Within DFT-LDA, an antiparallel bilayer of ZrSe2 sliding from AbC AcB to AbC BaC stacking (under a vertical pressure of 1 GPa, sites lettered from the bottom, anions in capitals) (remark: not checked against measurements; rough, as the gap is nearly or fully closed) is found to have an energy of a shear domain wall (Frenkel-Kontorova model) of 0.734 eV/nm, an energy of a tensile domain wall (Frenkel-Kontorova model) of 1.155 eV/nm and a width of a tensile domain wall (Frenkel-Kontorova model) of 5.81 nm.

an antiparallel bilayer of HfSe2 sliding from AbC AcB to AbC BaC stacking (at -4% biaxial strain, sites lettered from the bottom, anions in capitals) was studied in optB86b-vdW (remark: not checked against measurements; rough, as the gap is nearly or fully closed; sensitive to the choice of valence shells), where its energy of a shear domain wall (Frenkel-Kontorova model) equals 0.634 eV/nm, its energy of a tensile domain wall (Frenkel-Kontorova model) equals 1.050 eV/nm and its width of a tensile domain wall (Frenkel-Kontorova model) equals 7.37 nm.

an α-In₂Se₃ bilayer whose upper layer (4-fold side up) shifts laterally from BaCcB to CbAaC over an AbBcA lower layer (4-fold side down) (out-of-plane pressure of 1 GPa, stacking labeled bottom to top, anions in uppercase) was studied in r2SCAN+rVV10 (remark: not checked against measurements; a layer's own planes slip at some shifts, so it may keep its form only by symmetry), where its energy of a shear domain wall (Frenkel-Kontorova model) equals 0.847 eV/nm, its energy of a tensile domain wall (Frenkel-Kontorova model) equals 1.543 eV/nm and its width of a tensile domain wall (Frenkel-Kontorova model) equals 5.16 nm.

Within rev-vdW-DF2, parallel bilayer InSe sliding from the AbbA BccB to the AbbA CaaC configuration (out-of-plane pressure of 1 GPa, stacking labeled bottom to top, anions in uppercase) (remark: not checked against measurements; sensitive to the choice of valence shells) is found to have an energy of a shear domain wall (Frenkel-Kontorova model) of 0.799 eV/nm, an energy of a tensile domain wall (Frenkel-Kontorova model) of 1.320 eV/nm and a width of a tensile domain wall (Frenkel-Kontorova model) of 4.40 nm.

Within r2SCAN+rVV10, R-stacked bilayer WSe₂ sliding from the AbA BcB to the AbA CaC configuration (out-of-plane pressure of 8 GPa, stacking labeled bottom to top, anions in uppercase) (remark: not checked against measurements) is found to have an energy of a shear domain wall (Frenkel-Kontorova model) of 1.829 eV/nm, an energy of a tensile domain wall (Frenkel-Kontorova model) of 2.885 eV/nm and a width of a tensile domain wall (Frenkel-Kontorova model) of 3.44 nm.

2L H-MoTe₂ (parallel, AbA BcB → AbA CaC sliding) (ε_xx = ε_yy = -1%, atomic planes listed from the bottom, A/B/C for anions and a/b/c for cations) was studied in rev-vdW-DF2 (remark: not checked against measurements; sensitive to the choice of valence shells), where its energy of a shear domain wall (Frenkel-Kontorova model) equals 0.929 eV/nm, its energy of a tensile domain wall (Frenkel-Kontorova model) equals 1.482 eV/nm and its width of a tensile domain wall (Frenkel-Kontorova model) equals 5.48 nm.

a parallel bilayer of WS2 sliding from AbA BcB to AbA CaC stacking (at +2% biaxial strain, sites lettered from the bottom, anions in capitals) was studied in optB86b-vdW (remark: not checked against measurements; sensitive to the choice of valence shells), where its energy of a shear domain wall (Frenkel-Kontorova model) equals 0.935 eV/nm, its energy of a tensile domain wall (Frenkel-Kontorova model) equals 1.490 eV/nm and its width of a tensile domain wall (Frenkel-Kontorova model) equals 6.38 nm.

R-stacked bilayer MoS₂ sliding from the AbA BcB to the AbA CaC configuration (out-of-plane pressure of 8 GPa, stacking labeled bottom to top, anions in uppercase) was studied in DFT-LDA (remark: not checked against measurements), where its energy of a shear domain wall (Frenkel-Kontorova model) equals 2.029 eV/nm, its energy of a tensile domain wall (Frenkel-Kontorova model) equals 3.266 eV/nm and its width of a tensile domain wall (Frenkel-Kontorova model) equals 3.01 nm.